{"compound": "In2B3As5", "space_group": "Imm2", "method": "r2SCAN", "calculated band gap [eV]": 0.3}